## NbSi$_{2}$ (P6$_{2}$22, #180), V_Nb–B complex, boron with 4 Si in its first coordination shell
DFT-r2SCAN results
lowest of the three local vibrational mode energies of B (host atoms fixed): 66 meV
B LVM energy (middle of 3 modes, fixed host): 78 meV
highest of the three localised-mode energies of boron (frozen host): 84 meV

## reduced-density amorphous InGaZnO$_{4}$ (ρ = 5.24 g cm⁻³), Zn atom (neighbours O at 1.84, 1.90, 2.04 and 2.16 Å; nearest metal In at 3.00 Å; 3.02 Å from the defect) at interstitial H (charge +1; as a hydroxyl; nearest metals Zn at 2.5 Å, In at 2.7 Å, Zn at 3.0 Å, Zn at 3.1 Å and Ga at 3.4 Å)
LAK on r2SCAN geometries results
remark: such values missed their lab check; a learned potential made the glass; includes a lasting rearrangement of the glass
C_Q(⁶⁷Zn): 35.2 MHz
electric-field-gradient (EFG) asymmetry η: 0.58

## CHCOH on η2-CuAl(001), Al/Cu termination, axes chosen so that b < c < a
optB88-vdW//rev-vdW-DF2 results
remark: the same calculation in rev-vdW-DF2 missed its lab check
chemisorption or physisorption energy (negative if bound): -2.74 eV
E$_{f}$ [CH$_{4}$(g)/H$_{2}$O(g)/H$_{2}$(g) reference]: 2.69 eV

## hexagonal La2O3 (P-3m1), Co on La's site, charge +3, spin 5/2, about Cs symmetry, nucleus: Co with 4 O at 1.79 to 1.83 Å, part of the defect and with the most spin
r2SCAN on HSE06 geometries results
remark: transition-metal guests' couplings missed their lab check; a lower, rearranged state exists; the orbital term is left out, and may be large; in a test radical the isotropic part was over 25% off the all-electron value
A$_{iso}$(⁵⁹Co): -118 MHz
anisotropic ⁵⁹Co hyperfine parameter b (A∥ = a + 2b): -1.78 MHz

## Ge, $\mathrm{V_{Ge}}$–$\mathrm{Sb_{Ge}}$ complex, at the measured lattice, charge 0, spin 1/2, about Cs symmetry, nucleus: Ge with 4 Ge at 2.45 to 2.49 Å, 5.98 Å from the atom with the most spin, mean of 2 alike
PBEsol on HSE06 geometries results
remark: another electronic state than HSE06's
Voronoi spin population of the atom: 0.008 electrons

## single interstitial Li atom in a-TaC, initial guess: largest voids, structure relaxed, mean across sites
RPBE on r2SCAN geometries results
remark: not checked against measurements; a learned potential made the glass; the glass settled further at some sites; an estimate, as the glass settled further at some sites
solution energy with bulk lithium as the reference state: -0.87 eV

## H at an interstitial site in amorphous In-Sc oxide (In:Sc = 5:1 at. ratio), avg. over sites
HISS results
remark: a learned potential made the glass; not checked against measurements; only 4 of 12 sites gave a value; in r2SCAN it would probably ionise first at most sites
E$_{a}$,min of the single hop from H on metal to hydroxyl, q = -1: 1.15 eV

## Rh in place of one Cu atom in the top plane of the Cu(100) surface
RPBE on rescaled rev-vdW-DF2 geometries results
remark: the same calculation in rev-vdW-DF2 missed its lab check on pure metals
formation energy of substitutional Rh on the Cu site (referenced to the elemental solids): 0.42 eV
energy of segregation from the corresponding site 5.4 Å deep to this site (negative if favorable): 0.47 eV

## β-Si$_{3}$N$_{4}$, $\mathrm{Ti_{Si}}$–$\mathrm{P_{Si}}$ complex, charge -2, spin 1/2, about C1 symmetry, nucleus: N with 1 P at 1.66 Å, 1 Si at 1.69 Å and 1 Ti at 1.94 Å, 1.94 Å from the atom with the most spin
r2SCAN on HSE06 geometries results
¹⁴N NQCC: 2.26 MHz
Voronoi spin population of the atom: 0.019 electrons

## V_O near the SiO$_{2}$/Si(001) interface, 3.1 Å deep in the a-SiO$_{2}$ layer measured from interface 2, bonded to 2 Si
DFT-HSE06 results
remark: one site in one model; the carrier is trapped on other atoms nearby; its rebonding leaves an atom further out short of a bond; the defect moves or rebonds away from this site; this method missed its lab check
Hubbard U of the defect level, U_eff, with q = 0 as the middle charge state: 4.06 eV

## a free-standing (100) film of 8 cation layers cut from tetragonal (P42/nmc) Hf0.5Zr0.5O2, indexed on a 3.6 × 3.6 × 5.2 Å cell, Hf and Zr in alternate planes, with 3 × (O added as a peroxide) on each face per 37 Å² cell
r2SCAN+rVV10 results
remark: not checked against measurements; it may have no barrier to the lower form; only metastable
CN_eff (cation layer 7 from the higher-E$_{vac}$ side): 6.7
CN_eff (cation layer 8 from the higher-E$_{vac}$ side): 7.0

## beta-Ga$_{2}$O$_{3}$ (C2/m, #12), $\mathrm{Ga_{i}}$–$\mathrm{C_{O}}$ complex, lowest-energy configuration for each charge state
DFT-r2SCAN results
remark: its two charges lie on unlike sites or axes; not checked against measurements
E(+3/+1) - E$_{VBM}$: 1.06 eV
pressure coefficient of ε(+3/+1) − E$_{V}$: 1 meV/GPa
pressure coefficient of the depth of the (+3/+1) charge transition level below the conduction band edge: 44 meV/GPa